First-principles data

trigonal GeSi3 in P3m1, neutral vacancy on the silicon sublattice (next to 4 Si), silicon-rich, 72 atoms/cell; PET-OMat-S (machine-learned potential); defect formation energy 2.75 eV